orthorhombic hafnia (HfO2) (space group No. 29), Ta_Hf–Sr_Hf center, charge 0, spin 1/2, about C1 symmetry, nucleus: Hf with 7 O at 2.02 to 2.25 Å, 2.08 Å from the atom with the most spin
functional: HSE
remark: this charge is never the stable one; the electron may be partly the host's own; the isotropic part lacks core polarization
smallest-magnitude principal value of the ¹⁷⁷Hf hyperfine tensor: -24.1 MHz
¹⁷⁷Hf principal hyperfine coupling constant (middle by magnitude): -25.7 MHz
¹⁷⁷Hf A-tensor eigenvalue of largest magnitude: -27.4 MHz